DFT results

When Pt6VTiSc4 in C2/m, no. 12 is calculated with r²SCAN, the mean first-shell distance at the Pt site is 2.954 angstrom.